First-principles data

With HISS, we obtain for BiSbTe$_3$ (C2/m) (remark: doubtful: it includes the strain energy of another functional's geometry) an energy of mixing ΔE$_{mix}$ (reference states: Sb$_2$Te$_3$ and Bi$_2$Te$_3$, both in space group P$\bar{3}$m1) of 1.109 meV per atom.